Calculated properties

Compound  Space group  Case  Method  Remark  Result
rutile TiO2  P42/mnm  Pd on Ti's site, charge -1, spin 1/2, about D2h symmetry, nucleus: O with 2 Ti at 1.86 to 1.87 Å and 1 Pd at 2.11 Å, 2.11 Å from the atom with the most spin, mean of 2 alike  PBEsol on HSE06 geometries  -  a$_{iso}$(¹⁷O) -74.3 MHz; ¹⁷O anisotropic HFCC A$_{aniso}$ (A∥ = A$_{iso}$ + 2A_aniso) -9.65 MHz; C$_{Q}$(¹⁷O) -3.76 MHz; atomic spin population (Voronoi partitioning) 0.076 electrons
monoclinic ZrO2  P21/c  Ga on Zr's site next to Ge on Zr's site, charge 0, spin 1/2, about C1 symmetry, nucleus: O with 1 Ga at 1.91 Å and 2 Zr at 2.21 to 2.25 Å, 2.26 Å from the atom with the most spin  HSE  a lower, rearranged state exists  a$_{iso}$(¹⁷O) -66.9 MHz; ¹⁷O anisotropic HFCC A$_{aniso}$ (A∥ = A$_{iso}$ + 2A_aniso) -60.8 MHz; C$_{Q}$(¹⁷O) -4.84 MHz; electric field gradient asymmetry parameter 0.67; atomic spin population (Voronoi partitioning) 0.371 electrons; PAW-sphere s spin population of the atom 0.011 electrons
theta-alumina  C2/m, no. 12  complex formed by a fluorine-on-oxygen substitution and a hydrogen interstitial, charge +1, spin 1/2, on the O site with 3 Al at a mean 1.83 Å, about C1 symmetry, nucleus: O with 4 Al at 1.82 to 2.02 Å, 2.3 Å from the atom with the most spin  DD-PBE0 on HSE06 geometries  this charge is never the stable one  a$_{iso}$(¹⁷O) -16.7 MHz; ¹⁷O anisotropic HFCC A$_{aniso}$ (A∥ = A$_{iso}$ + 2A_aniso) -3.87 MHz; C$_{Q}$(¹⁷O) -1.07 MHz; atomic spin population (Voronoi partitioning) 0.021 electrons
monoclinic hafnium oxide  P2$_{1}$/c, no. 14  iridium-on-hafnium substitution, charge -2, spin 1/2, about C1 symmetry, nucleus: O with 2 Hf at 1.94 to 1.95 Å, 2.96 Å from the atom with the most spin  r2SCAN on HSE06 geometries  this charge is never the stable one; in a test radical the isotropic part was over 25% off the all-electron value  a$_{iso}$(¹⁷O) -3.90 MHz; ¹⁷O anisotropic HFCC A$_{aniso}$ (A∥ = A$_{iso}$ + 2A_aniso) -1.71 MHz
hafnon (hafnium silicate)  -  complex formed by a fluorine-on-oxygen substitution and an oxygen vacancy, charge -2, spin 1/2, about Cs symmetry, nucleus: O with 1 Si at 1.62 Å and 2 Hf at 2.11 to 2.25 Å, 3.91 Å from the atom with the most spin, mean of 2 alike  r2SCAN on HSE06 geometries  in a test radical the isotropic part was over 25% off the all-electron value  a$_{iso}$(¹⁷O) -12.0 MHz; ¹⁷O anisotropic HFCC A$_{aniso}$ (A∥ = A$_{iso}$ + 2A_aniso) -1.64 MHz
magnesium oxide  Fm$\bar{3}$m, no. 225  complex formed by a fluorine-on-oxygen substitution and a magnesium vacancy, charge +1, spin 1, about Cs symmetry, nucleus: O with 5 Mg at 2.04 to 2.08 Å, 3.04 Å from the atom with the most spin, mean of 2 alike  r2SCAN on HSE06 geometries  HSE06, which gave the structure, may spread the hole too far; in a test radical the isotropic part was over 25% off the all-electron value  a$_{iso}$(¹⁷O) -10.1 MHz; ¹⁷O anisotropic HFCC A$_{aniso}$ (A∥ = A$_{iso}$ + 2A_aniso) -11.1 MHz
hexagonal La2O3  P-3m1  Mn on La's site, charge 0, spin 2, about C1 symmetry, nucleus: O with 1 Mn at 1.89 Å and 3 La at 2.41 to 2.53 Å, 1.89 Å from the atom with the most spin, mean of 2 alike  DD-PBE0 on HSE06 geometries  -  a$_{iso}$(¹⁷O) -0.32 MHz; ¹⁷O anisotropic HFCC A$_{aniso}$ (A∥ = A$_{iso}$ + 2A_aniso) 2.42 MHz; C$_{Q}$(¹⁷O) -2.86 MHz; atomic spin population (Voronoi partitioning) 0.039 electrons
low quartz (silica)  -  mercury-on-silicon substitution, charge -1, spin 1/2, about C2 symmetry, nucleus: O with 2 Si at 1.60 to 1.63 Å, 4.66 Å from the atom with the most spin, mean of 2 alike  PBEsol on HSE06 geometries  -  a$_{iso}$(¹⁷O) -8.23 MHz; ¹⁷O anisotropic HFCC A$_{aniso}$ (A∥ = A$_{iso}$ + 2A_aniso) -2.36 MHz; C$_{Q}$(¹⁷O) -4.99 MHz; atomic spin population (Voronoi partitioning) 0.015 electrons
β-Ga2O3  C2/m  Hg on Ga's site, charge 0, spin 1/2, on the Ga site with 6 O at a mean 2.00 Å, about C1 symmetry, nucleus: O with 2 Ga at 1.84 to 1.95 Å and 1 Hg at 2.14 Å, 2.14 Å from the atom with the most spin  r2SCAN on HSE06 geometries  in a test radical the isotropic part was over 25% off the all-electron value  a$_{iso}$(¹⁷O) -49.4 MHz; ¹⁷O anisotropic HFCC A$_{aniso}$ (A∥ = A$_{iso}$ + 2A_aniso) -35.4 MHz
IGZO  P2/m, no. 10  complex formed by a tungsten-on-indium substitution and antisite zinc on the gallium sublattice, Ga and Zn ordered in rows, charge +1, spin 1/2, on the In site with 6 O at a mean 2.19 Å, about C1 symmetry, nucleus: O with 1 W at 1.99 Å, 1 Zn at 2.07 Å and 2 In at 2.23 Å, 1.99 Å from the atom with the most spin  r2SCAN on HSE06 geometries  in a test radical the isotropic part was over 25% off the all-electron value  a$_{iso}$(¹⁷O) -7.92 MHz; ¹⁷O anisotropic HFCC A$_{aniso}$ (A∥ = A$_{iso}$ + 2A_aniso) -5.39 MHz
bixbyite yttrium oxide  -  complex formed by a germanium-on-yttrium substitution and a germanium-on-yttrium substitution, charge -1, spin 1/2, on the Y site with 6 O at a mean 2.28 Å and the Y site with 6 O at a mean 2.28 Å, about C1 symmetry, nucleus: O with 3 Y at 2.15 to 2.24 Å, 2.86 Å from the atom with the most spin  PBEsol on HSE06 geometries  this charge is never the stable one  a$_{iso}$(¹⁷O) -48.2 MHz; ¹⁷O anisotropic HFCC A$_{aniso}$ (A∥ = A$_{iso}$ + 2A_aniso) -13.3 MHz; C$_{Q}$(¹⁷O) -2.04 MHz; atomic spin population (Voronoi partitioning) 0.106 electrons
HZO  Pc, no. 7  chromium-on-hafnium substitution, polar orthorhombic phase, Hf and Zr in alternate (001) planes, charge 0, spin 1, about C1 symmetry, nucleus: O with 1 Cr at 1.87 Å and 2 Zr at 2.08 to 2.21 Å, 1.87 Å from the atom with the most spin  HSE  -  a$_{iso}$(¹⁷O) 3.50 MHz; ¹⁷O anisotropic HFCC A$_{aniso}$ (A∥ = A$_{iso}$ + 2A_aniso) -4.28 MHz; C$_{Q}$(¹⁷O) -4.27 MHz; electric field gradient asymmetry parameter 0.73; atomic spin population (Voronoi partitioning) -0.012 electrons; PAW-sphere s spin population of the atom -0.001 electrons
α-quartz germanium dioxide  -  complex formed by an aluminum-on-germanium substitution and a nitrogen-on-oxygen substitution, charge 0, spin 1, about C1 symmetry, nucleus: O with 2 Ge at 1.75 Å, 3.18 Å from the atom with the most spin  HSE  -  a$_{iso}$(¹⁷O) -2.61 MHz; ¹⁷O anisotropic HFCC A$_{aniso}$ (A∥ = A$_{iso}$ + 2A_aniso) -0.95 MHz; C$_{Q}$(¹⁷O) -7.36 MHz; electric field gradient asymmetry parameter 0.67; atomic spin population (Voronoi partitioning) 0.009 electrons; PAW-sphere s spin population of the atom 0.001 electrons